Relaxed structures from a DFT study of an ordered monolayer of the phosphonic acid C2H7O3P (R-PO(OH)2 → RPO3H* + ½ H2, R = ethyl) on bare RuAl(110)

They can include metastable forms, forms that only their symmetry keeps from distorting, and reference structures, such as a clean host or a free molecule. Many lattices were held, and may come from another functional. Learned potentials proposed many of the starting structures, and made any amorphous part.

A slab (8 Al, 2 C, 6 H, 3 O, 1 P and 8 Ru atoms), relaxed in rev-vdW-DF2 with the first 8 atoms held:
28
Lattice="5.9535 0 0 0 4.2098 0 0 0 30" pbc="T T F"
Al 1.488 0 1
Al 4.465 0 1
Ru 0 2.105 1
Ru 2.977 2.105 1
Ru 0 0 3.105
Ru 2.977 0 3.105
Al 1.488 2.105 3.105
Al 4.465 2.105 3.105
Al 1.507 0.001 5.205
Al 4.453 0.002 5.178
Ru 0.021 2.103 5.222
Ru 2.954 2.107 5.229
Ru 5.945 0.011 7.227
Ru 2.998 0.014 7.341
Al 4.455 2.106 7.277
Al 1.468 2.102 7.504
O 1.204 2.353 9.355
O 2.945 4.183 9.544
H 3.255 1.146 10.314
P 2.206 3.054 10.299
H 0.031 0.872 10.681
O 3.268 2.04 10.861
H 5.24 3.508 11.046
C 5.917 0.073 11.432
C 1.337 3.681 11.749
H 2.01 0.196 12.238
H 5.466 0.499 12.343
H 1.24 2.821 12.434

A slab (8 Al, 2 C, 6 H, 3 O, 1 P and 8 Ru atoms), relaxed in rev-vdW-DF2 with the first 8 atoms held:
28
Lattice="-2.9768 4.2098 0 -2.9768 -4.2098 0 0 0 30" pbc="T T F"
Ru -2.977 -2.105 1
Al -4.465 0 1
Al -1.488 0 1
Ru -2.977 2.105 1
Al -1.488 -2.105 3.105
Ru -2.977 0 3.105
Ru 0 0 3.105
Al -1.488 2.105 3.105
Al -4.46 0.007 5.13
Al -1.493 0.007 5.123
Ru -2.977 -2.1 5.303
Ru -2.977 2.11 5.267
Ru -2.967 0.011 7.17
Ru -2.986 4.168 7.152
Al -4.454 2.087 7.59
Al -1.498 2.106 7.589
O -4.264 -2.205 9.481
O -1.694 -2.134 9.486
H -2.974 3.735 10.081
P -2.972 -2.479 10.274
O -2.934 -3.993 10.789
H -3.091 -0.492 11.497
C -3 -1.548 11.807
H -2.009 -1.661 12.279
H -2.134 2.335 12.255
C -4.134 -1.955 12.755
H -1.028 1.219 13.102
H -4.15 -1.295 13.634

A slab (8 Al, 2 C, 6 H, 3 O, 1 P and 8 Ru atoms), relaxed in rev-vdW-DF2 with the first 8 atoms held:
28
Lattice="-2.9768 4.2098 0 -2.9768 -4.2098 0 0 0 30" pbc="T T F"
Ru -2.977 -2.105 1
Al -4.465 0 1
Al -1.488 0 1
Ru -2.977 2.105 1
Al -1.488 -2.105 3.105
Ru -2.977 0 3.105
Ru 0 0 3.105
Al -1.488 2.105 3.105
Al -4.464 0.026 5.144
Al -1.49 0.033 5.107
Ru -2.974 -2.08 5.272
Ru -2.979 2.122 5.303
Ru -2.918 -0.093 7.167
Ru -0.059 -0.044 7.152
Al -4.454 -2.113 7.589
Al -4.475 1.972 7.597
O -4.258 1.945 9.499
O -1.686 2.027 9.477
H -2.821 -3.913 10.082
P -2.973 2.302 10.274
O -3.001 3.821 10.774
H -2.906 0.324 11.524
C -2.952 1.387 11.819
H -3.802 -2.617 12.249
H -3.931 1.548 12.301
C -1.791 1.765 12.745
H -4.828 -1.387 13.041
H -1.816 1.15 13.657

A slab (20 Al, 4 C, 12 H, 6 O, 2 P and 20 Ru atoms), relaxed in rev-vdW-DF2 with the first 20 atoms held:
64
Lattice="-8.9303 8.4196 0 -2.9768 -4.2098 0 0 0 30" pbc="T T F"
Ru -2.977 -2.105 1
Al -4.465 0 1
Al -1.488 0 1
Ru -8.93 2.105 1
Ru -5.954 2.105 1
Ru -2.977 2.105 1
Al -10.419 4.21 1
Al -7.442 4.21 1
Al -4.465 4.21 1
Ru -8.93 6.315 1
Al -4.465 -2.105 3.105
Al -1.488 -2.105 3.105
Ru -5.954 0 3.105
Ru -2.977 0 3.105
Ru 0 0 3.105
Al -7.442 2.105 3.105
Al -4.465 2.105 3.105
Ru -8.93 4.21 3.105
Ru -5.954 4.21 3.105
Al -7.442 6.315 3.105
Al -10.409 4.229 5.132
Ru -2.964 -2.099 5.218
Al -7.433 0 5.213
Al -1.52 0.01 5.196
Ru -8.941 2.116 5.239
Ru -5.966 2.092 5.203
Ru -2.984 2.11 5.203
Al -7.423 4.213 5.171
Al -4.474 -0.002 5.251
Ru -8.917 6.332 5.293
Ru -8.942 4.149 7.197
Ru -11.853 4.212 7.186
Al -4.453 -2.111 7.273
Al -4.49 2.119 7.273
Ru -5.973 4.203 7.274
Al -1.527 -2.079 7.441
Ru -5.951 -0.02 7.436
Ru -2.974 0.035 7.376
Al -7.422 2.071 7.351
Al -7.427 6.263 7.55
O -10.205 5.843 9.246
O -7.841 6.781 9.335
O -5.637 -0.213 9.64
O -3.035 0.066 9.59
H -3.799 2.603 10.11
P -9.133 6.505 10.14
H -1.648 -0.274 10.303
P -4.381 0.412 10.263
O -4.572 2.001 10.31
H -8.716 3.539 10.451
H -7.119 4.325 10.542
O -0.785 -0.586 10.76
C -8.051 4.133 11.097
H -3.218 -2.008 11.54
C -8.728 5.44 11.528
H -4.974 -2.189 11.646
C -4.286 -0.144 11.978
H -7.797 3.525 11.98
C -4.112 -1.663 12.08
H -9.671 5.25 12.068
H -8.08 6.032 12.198
H -3.44 0.385 12.449
H -5.205 0.197 12.485
H -4.019 -1.975 13.132

A slab (20 Al, 4 C, 12 H, 6 O, 2 P and 20 Ru atoms), relaxed in rev-vdW-DF2 with the first 20 atoms held:
64
Lattice="-8.9303 8.4196 0 -2.9768 -4.2098 0 0 0 30" pbc="T T F"
Ru -2.977 -2.105 1
Al -4.465 0 1
Al -1.488 0 1
Ru -8.93 2.105 1
Ru -5.954 2.105 1
Ru -2.977 2.105 1
Al -10.419 4.21 1
Al -7.442 4.21 1
Al -4.465 4.21 1
Ru -8.93 6.315 1
Al -4.465 -2.105 3.105
Al -1.488 -2.105 3.105
Ru -5.954 0 3.105
Ru -2.977 0 3.105
Ru 0 0 3.105
Al -7.442 2.105 3.105
Al -4.465 2.105 3.105
Ru -8.93 4.21 3.105
Ru -5.954 4.21 3.105
Al -7.442 6.315 3.105
Al -7.426 0.015 5.144
Ru -2.95 -2.109 5.236
Al -4.457 -0.006 5.172
Al -1.478 0.017 5.192
Ru -8.924 2.094 5.208
Ru -2.992 2.113 5.231
Al -10.409 4.197 5.222
Al -7.483 4.214 5.184
Ru -8.963 6.319 5.225
Ru -5.938 2.123 5.28
Ru -5.976 -0.057 7.218
Ru -2.988 0.011 7.25
Ru -5.941 4.192 7.177
Ru -2.961 -4.172 7.315
Al -4.462 -2.102 7.334
Al -7.46 6.293 7.261
Al -7.484 2.095 7.407
Ru -8.93 4.189 7.361
Al -1.455 -2.049 7.532
Al -4.451 2.068 7.57
O -7.147 1.427 9.165
O -4.824 2.433 9.418
O -10.262 6.29 9.61
O -9.105 3.981 9.651
O -11.711 4.266 9.668
H -9.1 7.563 9.884
P -6.136 2.077 10.14
P -10.27 4.842 10.134
H -5.592 -0.906 10.398
H -7.67 3.634 10.35
H -4.053 -0.025 10.573
O -6.806 3.35 10.805
C -4.993 -0.287 11.084
C -5.768 0.968 11.507
C -10.295 4.848 11.939
H -4.746 -0.896 11.969
H -6.736 0.709 11.97
H -5.201 1.566 12.242
H -8.176 5.361 12.176
H -2.351 -3.194 12.258
H -10.214 3.797 12.263
H -9.296 6.753 12.277
C -9.162 5.692 12.537
H -9.164 5.613 13.634

A slab (20 Al, 4 C, 12 H, 6 O, 2 P and 20 Ru atoms), relaxed in rev-vdW-DF2 with the first 20 atoms held:
64
Lattice="-8.9303 8.4196 0 -2.9768 -4.2098 0 0 0 30" pbc="T T F"
Ru -2.977 -2.105 1
Al -4.465 0 1
Al -1.488 0 1
Ru -8.93 2.105 1
Ru -5.954 2.105 1
Ru -2.977 2.105 1
Al -10.419 4.21 1
Al -7.442 4.21 1
Al -4.465 4.21 1
Ru -8.93 6.315 1
Al -4.465 -2.105 3.105
Al -1.488 -2.105 3.105
Ru -5.954 0 3.105
Ru -2.977 0 3.105
Ru 0 0 3.105
Al -7.442 2.105 3.105
Al -4.465 2.105 3.105
Ru -8.93 4.21 3.105
Ru -5.954 4.21 3.105
Al -7.442 6.315 3.105
Al -10.409 4.237 5.128
Ru -2.963 -2.093 5.216
Al -7.433 0 5.211
Al -1.52 0.015 5.192
Ru -8.946 2.117 5.244
Ru -5.967 2.092 5.204
Ru -2.984 2.11 5.202
Al -7.427 4.212 5.174
Al -4.475 0 5.255
Ru -8.914 6.338 5.297
Ru -8.961 4.13 7.199
Ru -11.858 4.191 7.18
Al -4.45 -2.115 7.269
Al -4.486 2.11 7.273
Ru -5.966 4.197 7.272
Al -1.533 -2.095 7.442
Ru -5.951 -0.024 7.437
Ru -2.966 0.028 7.38
Al -7.422 2.072 7.356
Al -7.435 6.236 7.583
O -10.215 5.807 9.242
O -7.824 6.675 9.389
O -5.635 -0.225 9.635
O -3.03 0.048 9.593
H -3.794 2.584 10.111
P -9.142 6.438 10.158
H -1.634 -0.316 10.307
P -4.378 0.393 10.264
O -4.564 1.982 10.321
H -8.742 3.476 10.461
H -7.146 4.248 10.655
O -0.775 -0.634 10.762
C -8.111 4.057 11.151
H -3.215 -2.029 11.527
H -4.97 -2.221 11.624
C -8.801 5.365 11.558
C -4.293 -0.175 11.976
H -7.917 3.437 12.04
C -4.112 -1.694 12.067
H -9.769 5.178 12.053
H -8.182 5.952 12.259
H -5.217 0.157 12.478
H -3.452 0.354 12.457
H -4.022 -2.014 13.116

A slab (20 Al, 4 C, 12 H, 6 O, 2 P and 20 Ru atoms), relaxed in rev-vdW-DF2 with the first 20 atoms held:
64
Lattice="2.9768 8.4196 0 -5.9535 4.2098 0 0 0 30" pbc="T T F"
Ru -2.977 2.105 1
Ru 0 2.105 1
Al -4.465 4.21 1
Al -1.488 4.21 1
Al 1.488 4.21 1
Ru -2.977 6.315 1
Ru 0 6.315 1
Al -1.488 8.42 1
Al 1.488 8.42 1
Ru -2.977 10.524 1
Ru 0 0 3.105
Al -1.488 2.105 3.105
Ru -2.977 4.21 3.105
Ru 0 4.21 3.105
Al -4.465 6.315 3.105
Al -1.488 6.315 3.105
Al 1.488 6.315 3.105
Ru -2.977 8.42 3.105
Ru 0 8.42 3.105
Al -1.488 10.524 3.105
Al 1.467 8.405 5.136
Ru -2.974 2.106 5.235
Ru -0.027 2.091 5.226
Al -4.432 4.216 5.183
Al -1.52 4.214 5.226
Ru -2.978 6.317 5.194
Ru 0.02 6.291 5.218
Al -4.457 8.412 5.218
Al -1.489 8.416 5.171
Ru -2.978 10.535 5.289
Ru -0.044 0.031 7.196
Ru 0.053 8.407 7.216
Ru -0.038 4.242 7.282
Al -1.477 6.305 7.28
Al -4.454 6.379 7.278
Ru -2.891 8.375 7.294
Al -1.514 2.141 7.418
Ru -3.054 4.289 7.401
Al -1.44 10.551 7.39
Al 1.461 6.26 7.512
O -0.794 2.811 9.131
O -1.926 9.826 9.111
O 1.651 6.473 9.437
O -3.004 4.004 9.656
H -0.257 5.359 9.905
P -2.943 10.435 10.122
P -1.608 3.631 10.177
H -4.423 3.647 10.301
H -4.238 7.762 10.339
H -2.501 7.448 10.547
O -0.755 4.9 10.633
O -2.332 11.762 10.72
H 1.564 9.11 10.799
H -0.141 9.596 10.835
C -3.398 7.848 11.045
C 0.805 9.634 11.395
C -3.178 9.298 11.497
C -1.735 2.658 11.686
H -3.616 7.209 11.915
H 1.909 5.469 12.065
H -2.293 9.383 12.149
H -0.744 2.68 12.167
H 0.672 9.083 12.339
H -2.441 3.178 12.356
